Computed values

Crystal, Case, Theory, Remark, Result
clean CoSi2(111) surface with Si–Co–Si trilayer termination, "Cl atom (bonded to Si of the surface) of reacted MoCl5 (split into Cl3Mo (on Co and Si), Cl (on Co and Si) and Cl (on Si)), coverage = 0.91/nm2", PBEsol ΔSCF on r²SCAN+rVV10 geometries, "its lab check passed, but had no case like this; other products may be lower", Cl 2p3/2 core-electron binding energy (CEBE) from EF on a scale anchored to one measured line 198.37 eV
CH3-functionalized a-SiO2 with 4.1 Si-CH3 sites per nm², "Cl atom (bonded to Si of the surface) of reacted BCl3 (split into CH3BCl2 (with CH3 from the slab, with no bond to the surface) and Cl (on Si)), coverage = 0.69/nm2", HSE06 ΔSCF on r²SCAN+rVV10 geometries, "its lab check passed, but had no case like this; one small patch, and a learned potential made the glass; other products may be lower", "Cl 2p3/2 binding energy (referenced to the vacuum level of the adsorbate-free surface, calibrated to one measured line) 204.87 eV"
uncovered (111) face of rhodium, "Cl atom (in Cl3Si; bonded to Si, and to Rh of the surface; one of 2 alike) of reacted SiCl4 (split into Cl3Si (on Rh) and Cl (on Rh)), coverage = 1.01/nm2", RPBE ΔSCF on r²SCAN+rVV10 geometries, "its lab check passed, but had no case like this; other products may be lower", Cl 2p3/2 core-electron binding energy (CEBE) from EF on a scale anchored to one measured line 199.07 eV
β-Si3N4 (0001) with surface densities of 6.0 nm⁻² for NH2 and 6.0 nm⁻² for NH, "Cl atom (bonded to Zr) of intact adsorbed ZrCl4, coverage = 0.67/nm2", r²SCAN ΔSCF on r²SCAN+rVV10 geometries, "its lab check passed, but had no case like this; less sure, as electrons probably drifted into a level that the hole pulls down", "Cl 2p3/2 binding energy (referenced to the vacuum level of the adsorbate-free surface, calibrated to one measured line) 202.89 eV"
Cl-terminated Si(100)-(2×1) (one Cl per dimer atom), "surface Cl atom (bonded to In of the adsorbate; 2.6 Å above the adsorbate-free surface's top heavy atom) beside reacted InMe3 (split into C2H6ClIn (with Cl from the slab, with no bond to the surface) and CH3 (on Si)), coverage = 0.85/nm2", r²SCAN ΔSCF on r²SCAN+rVV10 geometries, "its lab check passed, but had no case like this; other products may be lower", "Cl 2p3/2 binding energy (referenced to the vacuum level of the adsorbate-free surface, calibrated to one measured line) 203.23 eV"
bare NiAl(110), "Cl atom (bonded to Al and 2 Ni of the surface) of reacted SiHCl3 (split into Cl2HSi (on Ni) and Cl (on Al and Ni)), coverage 1.08 per nm²", PBEsol ΔSCF on r²SCAN+rVV10 geometries, "its lab check passed, but had no case like this; other products may be lower", Cl 2p3/2 core-electron binding energy (CEBE) from EF on a scale anchored to one measured line 198.96 eV
uncovered (111) face of copper, "Cl atom (bonded to B, and to Cu of the surface; one of 3 alike) of intact adsorbed BCl3, coverage = 1.14/nm2", r²SCAN ΔSCF on r²SCAN+rVV10 geometries, "its lab check passed, but had no case like this", Cl 2p3/2 core-electron binding energy (CEBE) from EF on a scale anchored to one measured line 199.15 eV
Si0.5Ge0.5(100)-(2×1):Cl with one Cl per dimer atom, surface Cl atom (bonded to Ge; 0.1 Å below the surface's top heavy atom; one of 4 alike), PBEsol ΔSCF on r²SCAN+rVV10 geometries, one random arrangement of the alloy, "EB(Cl 2p3/2) (E_vac = 0, calibrated to one experimental line) 204.11 eV"
hydroxylated monoclinic HfO2(001) surface (7.6 bridging OH/nm²), "Cl atom (in Cl4Ta; bonded to Ta; accepting an H bond from O) of the adsorbed product of the step O-H* + TaCl5 → O-TaCl4* + HCl, coverage = 0.95/nm2", PBEsol ΔSCF on r²SCAN+rVV10 geometries, "its lab check passed, but had no case like this; the product may have lower forms", "Cl 2p3/2 binding energy (referenced to the vacuum level of the adsorbate-free surface, calibrated to one measured line) 203.23 eV"
bare Ir(111), "Cl atom (in Cl3Si; bonded to Si; one of 2 alike) of reacted Si2Cl6 (split into Cl2Si (on Ir), Cl3Si (on Ir) and Cl (on Ir)), coverage 0.98 per nm²", PBEsol ΔSCF on r²SCAN+rVV10 geometries, "its lab check passed, but had no case like this; other products may be lower", Cl 2p3/2 core-electron binding energy (CEBE) from EF on a scale anchored to one measured line 198.89 eV
amorphous InGaZnO4 with 6.9 OH groups/nm², "Cl atom (bonded to Ga of the surface; accepting 2 H bonds from O) of reacted SiCl4 (split into Cl3Si (on O) and Cl (on Ga)), coverage = 0.86/nm2", PBEsol ΔSCF on r²SCAN+rVV10 geometries, "its lab check passed, but had no case like this; one small patch, and a learned potential made the glass; the surface is metastable, as it has a lower form; other products may be lower", "Cl 2p3/2 binding energy (referenced to the vacuum level of the adsorbate-free surface, calibrated to one measured line) 203.06 eV"
clean (0001) face of Al2O3 in the alpha phase, "Cl atom (bonded to Al of the surface) of reacted SiH3Cl (split into SiH3 (on O) and Cl (on Al)), coverage = 0.73/nm2", HSE06 ΔSCF on r²SCAN+rVV10 geometries, "its lab check passed, but had no case like this; other products may be lower", "Cl 2p3/2 binding energy (referenced to the vacuum level of the adsorbate-free surface, calibrated to one measured line) 202.85 eV"
"clean, distorted cubic TaN(100) surface", "Cl atom (bonded to Al, and to Ta of the surface; one of 2 alike) of intact adsorbed AlCl3, coverage = 0.65/nm2", r²SCAN ΔSCF on r²SCAN+rVV10 geometries, "its lab check passed, but had no case like this; the thin slab distorts; the surface is metastable, as it has a lower form; the slab is probably too thin, so it may be 0.4 eV off", Cl 2p3/2 core-electron binding energy (CEBE) from EF on a scale anchored to one measured line 200.54 eV
uncovered (110) face of molybdenum, "Cl atom (bonded to 3 Mo of the surface; one of 4 alike) of reacted SnCl4 (split into Sn (on Mo) and 4 × Cl (on Mo)), coverage = 0.89/nm2", r²SCAN ΔSCF on r²SCAN+rVV10 geometries, "its lab check passed, but had no case like this; other products may be lower", Cl 2p3/2 core-electron binding energy (CEBE) from EF on a scale anchored to one measured line 199.33 eV
pristine MgO(100), "Cl atom (bonded to Si, and to Mg of the surface; Cl-Si 2.27 Å, Cl-surface Mg 2.55 Å; one of 2 alike) of intact adsorbed Si2Cl6, coverage = 0.71/nm2", r²SCAN ΔSCF on r²SCAN+rVV10 geometries, "its lab check passed, but had no case like this; a bond of the surface opens", "Cl 2p3/2 binding energy (referenced to the vacuum level of the adsorbate-free surface, calibrated to one measured line) 203.34 eV"
bare Co(0001), "Cl atom (in Cl3MoO; bonded to Mo, and to 2 Co of the surface) of the adsorbed product of the step MoOCl4 → MoOCl3* + Cl*, coverage 1.19 per nm²", PBEsol ΔSCF on r²SCAN+rVV10 geometries, "its lab check passed, but had no case like this; the product may have lower forms", Cl 2p3/2 core-electron binding energy (CEBE) from EF on a scale anchored to one measured line 198.65 eV
"clean NiSi(010) (Pnma setting, b the shortest axis)", "Cl atom (bonded to Mo, and to Si of the surface) of intact adsorbed MoO2Cl2, coverage = 0.89/nm2", PBEsol ΔSCF on r²SCAN+rVV10 geometries, "its lab check passed, but had no case like this; the thin slab distorts; the surface is metastable, as it has a lower form", Cl 2p3/2 core-electron binding energy (CEBE) from EF on a scale anchored to one measured line 199.00 eV
hydroxylated monoclinic ZrO2(-111) surface (4.5 bridging OH/nm²), "Cl atom (in ClF; bonded to F, and to 2 O of the surface) of reacted ClF3 (split into ClF (on O) and 2 × F (on Zr)), coverage = 0.75/nm2", HSE06 ΔSCF on r²SCAN+rVV10 geometries, "its lab check passed, but had no case like this; other products may be lower; less sure, as electrons probably drifted into a level that the hole pulls down", "Cl 2p3/2 binding energy (referenced to the vacuum level of the adsorbate-free surface, calibrated to one measured line) 208.46 eV"
uncovered (0001) face of ruthenium, "Cl atom (bonded to 3 Ru of the surface) of the adsorbed product of the step MoCl5 → MoCl4* + Cl*, coverage = 0.99/nm2", r²SCAN ΔSCF on r²SCAN+rVV10 geometries, "its lab check passed, but had no case like this; the product may have lower forms", Cl 2p3/2 core-electron binding energy (CEBE) from EF on a scale anchored to one measured line 198.76 eV
AlN(10-10) with one OH on each surface Al atom and one H on each surface N atom, "Cl atom (in ClMoO2; bonded to Mo) of the adsorbed product of the step O-H* + MoO2Cl2 → O-MoO2Cl* + HCl, coverage = 1.08/nm2", HSE06 ΔSCF on r²SCAN+rVV10 geometries, "its lab check passed, but had no case like this; the surface is metastable, as it has a lower form; the product may have lower forms", "Cl 2p3/2 binding energy (referenced to the vacuum level of the adsorbate-free surface, calibrated to one measured line) 204.00 eV"
pristine RuAl(110), "Cl atom (bonded to S, and to Ru of the surface) of intact adsorbed SOCl2, coverage = 1.00/nm2", PBEsol ΔSCF on r²SCAN+rVV10 geometries, "its lab check passed, but had no case like this; partly dissociated, with a bond stretched by over 18%; at best metastable, as a reacted form is lower", Cl 2p3/2 core-electron binding energy (CEBE) from EF on a scale anchored to one measured line 198.13 eV
"bare, unpassivated (001) surface of the C54 polymorph of TiSi2", "Cl atom (bonded to Si; one of 2 alike) of intact adsorbed SiH2Cl2, coverage = 0.64/nm2", RPBE ΔSCF on r²SCAN+rVV10 geometries, "its lab check passed, but had no case like this; the thin slab distorts; the surface is metastable, as it has a lower form; at best metastable, as a reacted form is lower", Cl 2p3/2 core-electron binding energy (CEBE) from EF on a scale anchored to one measured line 198.81 eV
pristine GaAs(110), "Cl atom (bonded to Ga of the surface) of the adsorbed product of the step HfCl4 → HfCl3* + Cl*, coverage = 0.74/nm2", r²SCAN ΔSCF on r²SCAN+rVV10 geometries, "its lab check passed, but had no case like this; the product may have lower forms", "Cl 2p3/2 binding energy (referenced to the vacuum level of the adsorbate-free surface, calibrated to one measured line) 202.87 eV"
"O-terminated TiN(111) (1 ML of O on the sites of the next N layer, with H on one third of the O atoms)", "Cl atom (in ClMoO2; bonded to Mo) of the adsorbed product of the step O-H* + MoO2Cl2 → O-MoO2Cl* + HCl, coverage = 1.08/nm2", RPBE ΔSCF on r²SCAN+rVV10 geometries, "its lab check passed, but had no case like this; an idealized termination; the product may have lower forms", Cl 2p3/2 core-electron binding energy (CEBE) from EF on a scale anchored to one measured line 199.07 eV
hydroxylated anatase TiO2(001) slab with 4.7 terminally bound OH per nm² of surface, "Cl atom (in Cl3Ti; bonded to Ti, and to Ti of the surface) of the adsorbed product of the step O-H* + TiCl4 → O-TiCl3* + HCl, coverage = 0.78/nm2", r²SCAN ΔSCF on r²SCAN+rVV10 geometries, "its lab check passed, but had no case like this; the real surface's full reconstruction is left out; the product may have lower forms", "Cl 2p3/2 binding energy (referenced to the vacuum level of the adsorbate-free surface, calibrated to one measured line) 204.19 eV"